Calculated properties

Formula & System & Theory & Remark & Effective energy of formation at 300 °C with respect to the bulk stoichiometric crystal [eV] \\
\hline
Mo surface vacancy of Si-terminated MoSi2(001) in the C11b structure & bulk-terminated, minimum-surface-energy termination & DFT-PBEsol & not checked against measurements; this ideal face wouldn't be stable in equilibrium; may not be converged with the cell's size & 0.32 \\